Mo (space group No. 229), Ag solute atom at the (110) surface, (5 4 -1) vicinal without reconstruction, 11.5 Å wide terraces separated by steps running along [1-11], Ag–Ag spacing 8.1 Å parallel to the steps by RPBE on rescaled PBEsol geometries (remark: not checked against measurements; a single point with large forces left, so relaxing it would change the energy) → terrace-to-step segregation energy (lowest-energy site on each, positive for enrichment at steps) 0.30 eV, change in step energy per unit length on moving Ag from the terrace to the step -36 meV/Å, log₁₀(θ_step/θ_terrace) for the most favorable step and terrace sites in the dilute Boltzmann limit at 25 °C 5.1, log₁₀(θ_step/θ_terrace) for the most favorable step and terrace sites in the dilute Boltzmann limit at 200 °C 3.2, log₁₀(θ_step/θ_terrace) for the most favorable step and terrace sites in the dilute Boltzmann limit at 400 °C 2.3
Cu (space group Fm-3m), adsorbed atomic O on the (111) surface, unreconstructed, with the A step (close-packed, with a square microfacet), on the vicinal (557) surface with terraces 12.4 Å wide, one O per 7.6 Å of step by RPBE on rescaled PBEsol geometries (remark: not checked against measurements) → terrace-to-step segregation energy (lowest-energy site on each, positive for enrichment at steps) 0.20 eV, change in step energy per unit length on moving O from the terrace to the step -25 meV/Å, log₁₀(θ_step/θ_terrace) for the most favorable step and terrace sites in the dilute Boltzmann limit at 25 °C 3.3, log₁₀(θ_step/θ_terrace) for the most favorable step and terrace sites in the dilute Boltzmann limit at 200 °C 2.1, log₁₀(θ_step/θ_terrace) for the most favorable step and terrace sites in the dilute Boltzmann limit at 400 °C 1.5